Simulation summary

Formula; Space group; System; Functional; Calculated E_gap [eV]
PbTh(BO3)2; R-3; -; HSE06; 5.5
LaPt4Si2; #65; spin-restricted; PBE; 0.0
CoPdS2Br2; #164; -; r²SCAN+rVV10; 0.9
Ge2H3ICl2; #1; -; HSE06; 4.0
LuAgCu4S4; #13; -; HSE06; 2.0
Cs2Tl3I6Br; P4mm; -; HSE06; 1.1
MnThI6; R-3; -; r²SCAN+U+rVV10; 2.8
TlCdCl3; #62; -; HSE06; 4.1
La2Hf4O11; R-3c; -; r²SCANh; 4.5
Hf2Ni7; #12; -; PBE; 0.0
SiB4CO6; P63mc; -; HSE06; 7.0
Ba2CrO3I; #129; -; r²SCAN+rVV10; 1.8
Rb2Mg3SiAs4; #21; -; r²SCAN; 1.4
CsKH2; P63/mmc; start: HSE06; GW (G0W0 from HSE06); 5.3
Rb2AgTaS4; #70; -; HSE06; 3.5
Cs2PoF6; #63; -; HSE06; 6.2
CsSnI3; #63; -; HSE06; 2.1
SrSc2ThO6; P21/m; -; r²SCAN; 4.5
BeHCl; #36; start: r²SCAN; GW (G0W0 from r²SCAN); 8.7
NaSrCu2F7; #15; -; r²SCAN; 1.1
Ti2MoB6; #191; -; r²SCAN; 0.0
Cs2LiMnCl6; P42/mnm; -; PBE; 0.9
CsRbGeF6; P3m1; -; HSE06; 8.4
Rb2YBiS4; R-3m; -; DD-r²SCANH with spin-orbit coupling; 2.1